{"compound": "amorphous mixed oxide of indium, gallium and zinc in the atomic proportions 2:1:2", "system": "O atom (bonded to 3 In and 1 Ga; 2.72 Å from the defect) at an O vacancy holding two H (charge 0; as two H on metals; the missing O was bonded to 1 In, 1 Ga and 1 Zn; nearest metals Ga at 1.7 Å, Zn at 2.1 Å, In at 2.2 Å, Zn at 3.4 Å and Ga at 3.5 Å)", "method": "LAK on r2SCAN geometries", "remark": "such values missed their lab check; a learned potential made the glass", "oxygen-17 quadrupolar coupling C_Q [MHz]": 2.51}
{"compound": "a-InGaZnO4", "system": "O atom (bonded to 1 In, 1 Ga and 1 Zn; 2.84 Å from the defect) at an O vacancy with one H 4.2 Å away (charge -1; as H on metal; the missing O was bonded to 2 In, 1 Ga and 1 Zn; the metals nearest to the vacant site are In at 1.6 Å, In at 2.0 Å, Zn at 2.2 Å, Ga at 3.3 Å and Ga at 3.4 Å)", "method": "r2SCAN meta-GGA", "remark": "such values missed their lab check; a learned potential made the glass; metals trap two of the electrons, and in HSE06 such forms are almost never as stable as charge +1", "oxygen-17 quadrupolar coupling C_Q [MHz]": 4.06, "quadrupolar asymmetry": 0.28}